DFT results

| Crystal | System | Method | Remark | Result |
|---|---|---|---|---|
| amorphous In-Ga-Zn oxide (In:Ga:Zn = 3:1:1) | O atom (neighbours Ga at 2.11 Å (which has 5 O), In at 2.16 Å (6 O), In at 2.17 Å (6 O), In at 2.28 Å (4 O); 3.07 Å from the defect) at an O vacancy (charge +1; the missing O was bonded to 4 In; nearest metals In at 2.1 Å, In at 2.2 Å, In at 2.6 Å, In at 2.6 Å and In at 3.7 Å) | HSE06 on r2SCAN geometries | a learned potential made the glass; the structure isn't a minimum in HSE06; it may ionize in a larger cell; this form is never the stable one in HSE06 | s contribution to the local spin moment in the PAW sphere 0.007 electrons; p-projected spin density integrated over the atomic PAW sphere 0.041 electrons |
| amorphous In-Ga-Zn-O (In:Ga:Zn = 1:3:2) | O atom (neighbours Ga at 1.85 Å (which has 3 O), Zn at 2.01 Å (4 O), In at 2.05 Å (4 O); 2.82 Å from the defect) at an O vacancy holding one H (charge 0; as H on metal; the missing O was bonded to 2 Ga and 1 Zn; nearest metals Ga at 1.7 Å, Zn at 2.0 Å, Ga at 2.8 Å, Ga at 3.3 Å and Ga at 3.3 Å) | LAK on r2SCAN geometries | a learned potential made the glass; it may ionize in a larger cell; this form is never the stable one in HSE06 | s contribution to the local spin moment in the PAW sphere 0.008 electrons; p-projected spin density integrated over the atomic PAW sphere 0.108 electrons |
| amorphous In-Ga-Zn-O (In:Ga:Zn = 1:1:2) | O atom (neighbours Ga at 1.88 Å (which has 4 O), In at 2.05 Å (5 O), In at 2.18 Å (4 O); 2.8 Å from the defect) at an O vacancy (charge +1; the missing O was bonded to 3 In and 1 Zn; nearest metals Zn at 1.9 Å, In at 2.1 Å, In at 2.4 Å, In at 2.7 Å and Zn at 3.6 Å) | DFT (r2SCAN) | a learned potential made the glass; it may ionize in a larger cell; this form is never the stable one in HSE06 | s contribution to the local spin moment in the PAW sphere 0.013 electrons; p-projected spin density integrated over the atomic PAW sphere 0.050 electrons |
| amorphous Ga2O3 | Ga atom (neighbours O at 1.88, 1.91, 1.95, 1.95 and 2.06 Å; nearest metal Ga at 2.87 Å; 3.17 Å from the defect) at interstitial H (charge 0; as unbonded H; nearest metals Ga at 2.6 Å, Ga at 2.9 Å, Ga at 2.9 Å, Ga at 2.9 Å and Ga at 3.0 Å) | HSE06 on r2SCAN geometries | a learned potential made the glass; the structure isn't a minimum in HSE06; this form is never the stable one in HSE06 | s contribution to the local spin moment in the PAW sphere -0.001 electrons; p-projected spin density integrated over the atomic PAW sphere -0.001 electrons; d-orbital spin population in the atom's PAW sphere 0.000 electrons |